Compound & Symmetry & System & Method & Compression modulus [GPa] \\
\hline
orthorhombic FeGaMnO$_4$ & Imma & - & r2SCAN+U & 179 \\
monoclinic In$_2$Sc$_3$Zr$_{15}$ & Pm & - & r2SCAN & 88 \\
tetragonal HNO$_4$Th$_3$ & I$\bar{4}$m2 & - & r2SCAN & 175 \\
monoclinic Ag$_2$KP$_3$ & C2/c & - & r2SCAN+rVV10 & 57 \\
orthorhombic CdNaO$_4$V & Cmcm & - & r2SCAN & 91 \\
tetragonal In$_8$La$_2$Rh & P4/mmm & NM calculation & r2SCAN & 65 \\
TmAu3 & Pmmn & - & PBE & 111 \\
orthorhombic GdS$_3$Sc & Pnma & - & PBE & 73 \\
cubic CuInNiTi & F$\bar{4}$3m & - & r2SCAN & 150 \\
monoclinic CuRbTe$_3$Ti & P2$_1$/m & - & r2SCAN+rVV10 & 28 \\
OsIr4Cu3 & P-6m2 & - & r2SCAN & 276 \\
HfNi4Pt & F-43m & - & r2SCAN & 225 \\